Calculated properties

FePd2Zn, (110) film, about 8 Å thick, with In for the outermost Zn by r²SCAN (remark: doubtful) → density of states within about 0.2 eV of the Fermi energy 0.512 states/eV per atom, spin polarisation near the Fermi level -48.00 %
RhBO₃ (R-3c, #167), ruthenium substituting for rhodium, 1 in 8 by HSE06 (remark: doubtful: it includes the strain energy of another functional's geometry) → energy of substitution 0.00 eV